{"formula": "Zn₄Cd₃SSe₆", "sg": "#8", "case": "+0.75% axial strain in the [010] direction", "xc": "Stillinger-Weber (force field)", "volume per atom [Å^3/atom]": 24.4}